Computed values

## Cl at the Σ19 symmetric tilt GB with boundary plane (116) and tilt axis [1-10] in bcc Mo, interstitial segregant, 1.63 atoms/nm² of boundary
PBEsol + Landauer transport results
remark: the same calculation in r2SCAN missed its lab check on pure metals' clean boundaries; may not be converged
specific resistance added to the clean boundary's: 0.067 fΩ m²
specific resistance: 0.887 fΩ m²
mean electron reflection probability: 53.0 %
Landauer conductance per area: 0.5974 ×10¹⁵ S/m²

## H at the Σ11 (113)[1-10] STGB in fcc Cu, interstitial segregant, 3.14 atoms/nm² of boundary
LAK + Landauer transport results
remark: the same calculation in r2SCAN missed its lab check on pure metals' clean boundaries
specific resistance added to the clean boundary's: 0.0679 fΩ m²
specific resistance: 0.135 fΩ m²
mean electron reflection probability: 13.2 %
Landauer conductance per area: 0.9824 ×10¹⁵ S/m²

## Cu substituting for Ni at the Σ5 (310)[001] symmetric tilt grain boundary in CsCl-type NiAl, 3.86 solute atoms per nm²
r2SCAN + Landauer transport results
remark: this method missed its lab check on pure metals' clean boundaries; may not be converged
specific resistance added to the clean boundary's: 0.024 fΩ m²
specific resistance: 0.599 fΩ m²
mean electron reflection probability: 37.5 %
Landauer conductance per area: 0.6262 ×10¹⁵ S/m²

## interstitially dissolved carbon at the asymmetric 70° boundary between (10 -6 -4 1) and (8 -6 -2 -9) facing planes in hcp ruthenium, site ranked 3 of 94 by stability with a machine-learned interatomic potential (1 = most stable), 0.99 solute atoms/nm²
PBEsol + Landauer transport results
remark: the same calculation in r2SCAN missed its lab check on pure metals' clean boundaries
specific resistance added to the clean boundary's: 0.005 fΩ m²
specific resistance: 0.768 fΩ m²
mean electron reflection probability (incident from the (10 -6 -4 1) grain): 51.7 %
mean electron reflection probability (incident from the (8 -6 -2 -9) grain): 57.6 %
Landauer conductance per area: 0.7121 ×10¹⁵ S/m²

## Cl at the Σ11 (113)[1-10] STGB in fcc Rh, substitutional solute on the Rh site, 2.78 atoms nm⁻²
LAK + Landauer transport results
remark: the same calculation in r2SCAN missed its lab check on pure metals' clean boundaries
specific resistance added to the clean boundary's: 0.137 fΩ m²
specific resistance: 0.323 fΩ m²
mean electron reflection probability: 43.6 %
Landauer conductance per area: 1.347 ×10¹⁵ S/m²

## Ag substituting for Ru at the Σ3 (112)[1-10] symmetric tilt grain boundary in CsCl-type RuAl, 1.15 solute atoms per nm²
PBEsol + Landauer transport results
remark: the same calculation in r2SCAN missed its lab check on pure metals' clean boundaries; the solute hardly binds there; the solute's site lies off the boundary plane; may not be converged
specific resistance added to the clean boundary's: 0.040 fΩ m²
specific resistance: 0.662 fΩ m²
mean electron reflection probability: 47.5 %
Landauer conductance per area: 0.7172 ×10¹⁵ S/m²